Crystal	Case	Theory	Remark	Result
oxygen vacancy occupied by one hydrogen atom in low-density amorphous InGaZnO₄ (ρ = 5.24 g/cm³)	Fermi level at Ec, μ referenced to ½E[O₂] and ½E[H₂]	HSE06	a learned potential made the glass; not checked against measurements	site-to-site standard deviation of the formation energy in charge state +1 0.32 eV
Cl at an interstitial site in amorphous In-Ga-Zn oxide (In:Ga:Zn = 4:1:1 at. ratio)	electron chemical potential at the CBM, ½Cl₂ as the reservoir	HSE06 (relaxed in HSE06)	a learned potential made the glass; not checked against measurements	site-to-site standard deviation of the formation energy in charge state -1 0.40 eV
Cl on O's site in amorphous In-Ga-Zn oxide (In:Ga:Zn = 5:1:6)	Fermi level at the conduction band minimum, against ½Cl2 and ½O2	HSE06 (relaxed in HSE06)	a learned potential made the glass; not checked against measurements; the sites that gave a value needn't be typical; some sites trap no further electrons; some of its traps are shallow in r2SCAN, and may ionise in a larger cell	site-to-site standard deviation of the formation energy in charge state -1 0.65 eV
an O vacancy holding one H in amorphous In-Zn oxide (In:Zn = 1:3)	Fermi level at the conduction band minimum, against ½O2 and ½H2	DD-PBE0	a learned potential made the glass; not checked against measurements; some of its traps are shallow in r2SCAN, and may ionise in a larger cell	site-to-site standard deviation of the formation energy in charge state -1 0.38 eV